Computed values

| Compound | Symmetry | Case | Method | Remark | Result |
|---|---|---|---|---|---|
| (100) orthorhombic Pt1 Si2 Ti1 surface | Pmn2_1, No. 31 | 5.4 Å film | GGA-PBE | - | electronic density of states near the Fermi level (within about 0.2 eV) 0.946 states/eV per atom |
| (101) tetragonal As2 Co2 La1 surface | I4/mmm, No. 139 | 11.4 Å film | rSCAN | - | electronic density of states near the Fermi level (within about 0.2 eV) 0.683 states/eV per atom; spin polarization near E_F -12.70 %; highest spin moment of any atom 1.212 Bohr magnetons |
| (110) B1 HfN surface | - | 12.7 Å film | r2SCAN+SOC | - | electronic density of states near the Fermi level (within about 0.2 eV) 0.423 states/eV per atom |
| trigonal Al1 C1 Hf1 Nb1 | P-3m1, No. 164 | - | GGA-PBE | - | electronic density of states near the Fermi level (within about 0.2 eV) 0.319 states/eV per atom |
| (001) orthorhombic Pt1 Sn4 surface | Ccce, No. 68 | 13.1 Å film | LDA (VWN) | - | electronic density of states near the Fermi level (within about 0.2 eV) 0.493 states/eV per atom |
| (110) cubic Mn surface | Fm-3m, No. 225 | 13.5 Å film | GGA-PBE | doubtful | electronic density of states near the Fermi level (within about 0.2 eV) 1.421 states/eV per atom |
| rhombohedral Sb | - | - | PW91 | doubtful | electronic density of states near the Fermi level (within about 0.2 eV) 0.084 states/eV per atom |
| (100) tetragonal Fe1 Mn1 Ni1 surface | I4mm, No. 107 | 6.1 Å film | GGA-PBEsol | doubtful | electronic density of states near the Fermi level (within about 0.2 eV) 1.290 states/eV per atom; spin polarization near E_F -24.29 %; highest spin moment of any atom 2.999 Bohr magnetons |
| α-Ta2C | P-3m1 | (10-10) surface, 10.7 Å film | GGA-PBE | - | electronic density of states near the Fermi level (within about 0.2 eV) 0.624 states/eV per atom |
| Ag2 In5 | - | slab model of the (001) surface, about 7 Å thick ({210} on the underlying cubic axes), with Al for the outermost In | GGA-PBEsol | - | electronic density of states near the Fermi level (within about 0.2 eV) 0.432 states/eV per atom |
| (010) orthorhombic Mo1 O5 W1 surface | Amm2, No. 38 | 7.5 Å film | vdW-DF2 | doubtful | electronic density of states near the Fermi level (within about 0.2 eV) 0.333 states/eV per atom |
| (111) cubic W surface | Im-3m, No. 229 | 16.4 Å film | r2SCAN+rVV10 | - | electronic density of states near the Fermi level (within about 0.2 eV) 0.454 states/eV per atom |